Computed values

compound  method  remark  result
adsorbed Al monomer on compressively strained Pt(111) (1.5%, biaxial)  transition-state theory on PBEsol with r2SCAN+rVV10's prefactor  not checked against measurements  per-path rate constant for hopping in the lowest-barrier direction at 25 °C 7.7e+08 s⁻¹; per-path rate constant for hopping in the lowest-barrier direction at 100 °C 4.4e+09 s⁻¹; per-path rate constant for hopping in the lowest-barrier direction at 250 °C 3.2e+10 s⁻¹; per-path rate constant for hopping in the lowest-barrier direction at 400 °C 9.8e+10 s⁻¹
a single Mo adatom on Au(111) under 3% of biaxial tension  transition-state theory on PBEsol with r2SCAN+rVV10's prefactor  not checked against measurements; the adatom is only metastable, as it can enter the surface; the adatom is metastable, as it's lower once it enters or rearranges the surface; functionals disagree on its spin; only a scale, as the barrier is under 3 kT  per-path rate constant for hopping in the lowest-barrier direction at 250 °C 1.8e+11 s⁻¹; per-path rate constant for hopping in the lowest-barrier direction at 400 °C 3.2e+11 s⁻¹
single Co adatom on Ta(110) with Pt in a quarter of its top layer  transition-state theory on PBEsol with r2SCAN+rVV10's prefactor  not checked against measurements; the added element's arrangement is assumed  per-path rate constant for hopping in the lowest-barrier direction at 25 °C 0.23 s⁻¹; per-path rate constant for hopping in the lowest-barrier direction at 100 °C 110 s⁻¹; per-path rate constant for hopping in the lowest-barrier direction at 250 °C 130000 s⁻¹; per-path rate constant for hopping in the lowest-barrier direction at 400 °C 6.4e+06 s⁻¹